Simulation summary

| formula | space group | method | shear modulus [GPa] | Young's modulus [GPa] | Poisson ratio | density [g/cm³] | hydrostatic bulk modulus [GPa] | universal anisotropy index |
|---|---|---|---|---|---|---|---|---|
| As1 Sc3 Te3 | P2_1/m, #11 | r²SCAN+rVV10 | 32.5 | 80.5 | 0.24 | 5.28 | 51.5 | 0.31 |
| platinum gallium antimonide (Pt5GaSb) | P4/mmm, #123 | r2SCAN | 69.6 | 187 | 0.35 | 16.5 | 203 | 0.43 |
| nickel plutonium fluoride (NiPuF6) | R-3, #148 | r²SCAN+U | 19.8 | 45.8 | 0.15 | 5.94 | 17.7 | 3.7 |
| SrAg2AlSe4 | I222 | r²SCAN+rVV10 | 19.2 | 51.2 | 0.34 | 5.54 | 50.0 | 0.30 |